Calculated properties

DFT-HSE06 run on MoPb₂ (0001) in P6₄22, 7.6 Å thin film finished: work function = 3.92 eV
DFT-r2SCAN run on TaVP₂ (010) in Imm2, 4.9 Å thin film finished: work function = 4.79 eV
DFT-PBEsol run on corundum-type titanium sesquioxide (0001) in R-3c, 9.3 Å thin film finished: work function = 3.18 eV; vs experiment: Ti2O3 (R-3c): work function 3.9 eV (single crystal, (10-12) face, UHV cleaved)
DFT (LDA) run on LiTa₂S₄ in P-3m1, freestanding sheet, 1-layer finished: work function = 6.01 eV
DFT-PBE run on MgAl2 in Cmcm, (100) surface, 4.2 Å film finished: work function = 3.91 eV
DFT-r2SCAN run on C40 CrSi2 in P6222, (0001) surface, 10.6 Å film (remark: doubtful) finished: work function = 4.23 eV; vs experiment: CrSi2 (P6222): work function 3.7 eV
optB88-vdW run on TiSnS2Se2 in Pm, sheet, 4 layers (remark: doubtful) finished: work function = 6.16 eV
vdW-DF-cx run on NiPt (11-20) in P-6m2, 5.4 Å thin film finished: work function = 5.05 eV
DFT-PBEsol run on FePdNi (010) in Imm2, 5.3 Å thin film finished: work function = 4.63 eV
DFT-PBE run on silver diphosphide (AgP₂) in P2₁/c, (001) surface, 3.6 Å thin film finished: work function = 5.15 eV
WC run on InC (0001) in P6₃/mmc, 12.5 Å thin film finished: work function = 4.41 eV
DFT-PBE run on TaW, (010)-oriented slab, approximately 9 Å thick, {110} in cubic notation, with aluminum replacing the outermost tantalum finished: work function = 4.45 eV
DFT-PBEsol run on NiCuAl₂ (110) in P4/mmm, 4.1 Å thin film finished: work function = 4.73 eV
DFT-PBEsol run on NbMoAs₂ (11-20) in P-6m2, 4.8 Å thin film finished: work function = 4.34 eV
DFT-PBEsol run on HfNiGeSi (100) in Pmn2₁, 3.9 Å thin film finished: work function = 4.53 eV
DFT-r2SCAN run on NiCu2Al in R-3m, (11-20) surface, 5.2 Å film finished: work function = 4.27 eV
DFT-PBE run on ScTaGa₂Si₂ (100) in C2, 6.7 Å thin film (remark: doubtful: the cell's symmetry or starting geometry may have kept it from a lower structure) finished: work function = 3.98 eV
DFT-r2SCAN run on IrInBi (110) in F-43m, 4.6 Å thin film finished: work function = 4.33 eV
DFT-PBE run on VSn₂S₆ in C2/m, freestanding sheet, 2-layer slab finished: work function = 5.87 eV
DFT-PBEsol run on WGeSi (100) in C2/m, 16.0 Å thin film finished: work function = 4.57 eV
DFT-PBEsol run on cobalt metal (Co), (001)-oriented slab, ca. 14 Å thick, outermost cobalt exchanged for iron finished: work function = 4.85 eV
DFT-r2SCAN run on YCo2B2 in I4/mmm, (101) surface, 10.0 Å film finished: work function = 4.84 eV
DFT-PBE run on ScInN₂ (10-10) in R-3m, 4.7 Å thin film finished: work function = 3.60 eV
DFT-PBE run on ruthenium oxide (RuO₂) in P4₂/mnm, (001) surface, 4.7 Å thin film finished: work function = 4.50 eV; vs experiment: RuO2 (P42/mnm): work function 4.9 eV
DFT (LDA) run on MoSiC2 in P3m1, (11-20) surface, 7.7 Å film finished: work function = 4.87 eV
DFT-PBE run on CoFe, (100)-oriented slab, ca. 8 Å thick, outermost iron exchanged for ruthenium finished: work function = 4.35 eV
DFT-PBEsol run on cubic cobalt monogermanide (001), 9.1 Å thin film finished: work function = 4.57 eV
DFT-PBE run on AuCu3-type YIn3 in Pm-3m, (111) surface, 10.7 Å film finished: work function = 3.94 eV
DFT-PBE run on HfVO4 in Cmmm, (010) surface, 10.0 Å film finished: work function = 4.99 eV
DFT-PBE run on WSiC₂ (11-20) in P6₃mc, 4.6 Å thin film finished: work function = 4.72 eV
PBEsol+D3 run on Al2Cu in C2/m, (100) surface, 13.4 Å film finished: work function = 4.31 eV
DFT (LDA) run on Hf₂CN (010) in Pmmn, 9.1 Å thin film finished: work function = 3.01 eV